HfZr3N4 (Pm-3m, #221) | r2SCAN | current spin polarization P (majority minus minority): 0.00 % | smallest principal value of the plasma frequency tensor: 8.80 eV | highest Drude plasma frequency along any direction: 8.80 eV | resistivity scaling figure of merit ρ_0 × λ: 6.9 10⁻¹⁶ Ω m² | resistivity × electron MFP, best axis: 6.9 10⁻¹⁶ Ω m² | resistivity–mean free path product along the least favorable axis: 6.9 10⁻¹⁶ Ω m²
Ba(BF4)F (Pmn2_1, #31) | r2SCAN | ρ: 4.25 g/cm³ | formation energy ΔE_cp relative to the most competing phases: -5 meV per atom | E_coh per atom: 5.46 eV atom⁻¹
CsLaZnTe3 (Cmcm, #63) | r2SCAN+rVV10 | total (electronic + ionic) dielectric constant: 11.1
ThZnAsN (P4/nmm), temperature: 300, grain: 20 | r2SCAN | lattice contribution to the c-axis thermal conductivity at 300 K from Boltzmann transport theory at the r2SCAN level: 2.27 W/m-K
Mg2In6Sn (P-1), (010) surface | r2SCAN | workfunction: 4.07 eV
ErSeI (Pmmn), temperature: 300, mass of: Se, mass: 127.6 | Boltzmann equation in r2SCAN+rVV10, with Se's mass set to 127.6 | wave-like tunneling fraction of the lattice thermal conductivity at 300 K from the Boltzmann transport equation in r2SCAN with the mass of one element altered: 2.25 % | 4-phonon to total scattering rate ratio τ_4ph⁻¹/τ_tot⁻¹ for heat-carrying modes with one element's mass rescaled (phonon BTE, r2SCAN, 300 K): 15.1 % | mean free path Λ_50 at which the normalized cumulative κ_lat reaches 0.5 (r²SCAN BTE, one element's mass modified, T = 300 K): 14.5 nm | lattice thermal conductivity along the a axis at 300 K from the Boltzmann transport equation in r2SCAN with the atomic mass of one element changed: 4.18 W/m-K | b-axis lattice thermal conductivity at 300 K (BTE, r2SCAN) with the atomic mass of one element changed: 3.52 W/m-K | κ_L along c at 300 K (r2SCAN BTE, mass of one atomic species changed): 0.51 W/m-K
Zr3Rh3Al (Cmcm, #63) | r2SCAN | formation energy: -0.83 eV atom⁻¹
K2Cu(CO3)2 (Fdd2) | r2SCAN+U | formation energy: -1.70 eV atom⁻¹
rocksalt yttrium monoxide | PBEsol with the coupling to phonons | γ: 3.64 mJ/(mol K²)
zinc tellurite (ZnTeO3) (Pbca, #61) | Meep, on r2SCAN with the gap of HSE06 | 248 nm extinction ratio as a wire-grid polarizer: 5.4 dB | transmittance of the wire-grid polariser at a wavelength of 248 nm: 83 %
CePdGa6 (P4/mmm, #123) | r2SCAN | ρ: 7.37 g/cm³ | formation energy ΔE_cp relative to the most competing phases: -19 meV per atom | E_coh per atom: 3.69 eV atom⁻¹ | DOS at the Fermi level: 0.35 per eV per atom
Ba7Ir6O19 (C2/m, #12) | r2SCAN | formation energy: -1.90 eV atom⁻¹